Simulation summary

formula, symmetry, case, functional, work function [eV]
(103)-oriented manganese disulfide surface, I-42d, -, r2SCAN+rVV10, 5.83
Lu2WRu6Sn3, Immm, (010) surface, r²SCAN, 3.88
(01-11)-oriented Co2Al2Si surface, P-3m1, nonmagnetic calculation, r²SCAN, 4.58
(101)-oriented ZrRh2Pt surface, P4/mmm, -, r²SCAN, 4.34